Computed values

Calculations on the (001) surface plane of zirconium tantalum boride (ZrTa3B4) [Pmm2] with r²SCAN yield an E_surf of 2.8 J/m2. Calculations on the (111) surface of cubic Rb3Bi [Fm-3m] with r2SCAN+rVV10 yield an E_surf of 0.2 J/m2. Calculations on the (0001) surface of SrMg2Bi2 [P-3m1] with r²SCAN yield an E_surf of 0.5 J/m2. Calculations on the (10-17) surface of Sb2AsTe [R-3m] with r2SCAN+rVV10 (remark: perhaps lowered by a distortion) yield an E_surf of 0.3 J/m2.